DFT results

Na4P2Se6 [Cmce] by G0W0 from r2SCAN, before the exciton -> calculated E$_{g}$ (G0W0, no excitonic correction) 3.78 eV